Ni2CuAl5 (P2, #3) by DFT-LDA -> theoretical band gap 0.00 eV
NiZn2Al6 (P-62m, #189) by HSE06 hybrid DFT -> theoretical band gap 0.00 eV
TiW2AgAl5 (Fmm2, #42) by r2SCAN+rVV10 -> theoretical band gap 0.00 eV
VRh2Pt (Ama2, #40), (100) face, 6.5-Å-thick slab by r2SCAN+SOC -> theoretical band gap 0.00 eV
YWO4 (C2/c, #15), (010) face, 16.4-Å-thick slab by HSE06 hybrid DFT -> theoretical band gap 0.00 eV
Ga2Al3PSb2As2 (C2) by HSE06 hybrid DFT -> theoretical band gap 1.58 eV
ZrPd5In4 (P4/mmm, #123) by optB88-vdW -> theoretical band gap 0.00 eV
CoNiCu2 (P3m1, #156), (11-20) face, 5.0-Å-thick slab by HSE06 hybrid DFT -> theoretical band gap 0.00 eV
ScNbRuRh (F-43m, #216), (110) face, 13.4-Å-thick slab by HSE06 hybrid DFT -> theoretical band gap 0.00 eV
ScNaNbVO7 (P1, #1) by DSH -> theoretical band gap 6.33 eV
InAuZrTe3 (P2_1/m, #11), (010) face, 6.1-Å-thick slab by r2SCAN meta-GGA -> theoretical band gap 0.00 eV
Pt5Cu2Ga (Pbam) by HSE06 hybrid DFT -> theoretical band gap 0.00 eV
GaPS3Se (P1) by r2SCAN meta-GGA -> theoretical band gap 2.47 eV
Zr4AuGaN2 (P-6m2), (11-20) surface, 4.9 Å film by HSE06 hybrid DFT -> theoretical band gap 0.00 eV
Pd2AgSb (Fm-3m, #225), (110) face, 11.4-Å-thick slab by GGA-PBEsol -> theoretical band gap 0.00 eV
MnP-type WP, (110) face, 5.6-Å-thick slab by HSE06 hybrid DFT -> theoretical band gap 0.00 eV [observed: bulk WP (B31, Pnma): band gap 0 eV (a metal, no gap)]
BaIrO2 (Cmcm, #63) by HSE06 hybrid DFT -> theoretical band gap 0.00 eV
SrCaAu2Zn2 (P-3m1), (11-20) surface, 11.3 Å film by HSE12s -> theoretical band gap 0.00 eV
ZrV4IrGa2 (I4/mmm) by HSE06 hybrid DFT -> theoretical band gap 0.00 eV
TiPt2 (Immm, #71) by HSE06 hybrid DFT -> theoretical band gap 0.00 eV
BaZnO2 (Pnma) by GGA-PBEsol -> theoretical band gap 2.38 eV
LiNbSe3 (R-3, #148) by r2SCAN meta-GGA -> theoretical band gap 0.87 eV
Fe2CoNi2 (R-3m), (10-11) surface, 4.3 Å film by r2SCAN meta-GGA -> theoretical band gap 0.00 eV
In4Al3N7 (Imm2, #44) by HSE06 hybrid DFT -> theoretical band gap 1.81 eV